| crystal | space group | case | functional | remark | result |
|---|---|---|---|---|---|
| TlGeI3 | Cmcm | - | r²SCAN | - | formation energy -0.62 eV per atom |
| WSeTe | P-6m2 | +1% biaxial strain in the (0001) plane | PBE+D3(BJ) | doubtful | mean electron effective mass 0.45 electron masses |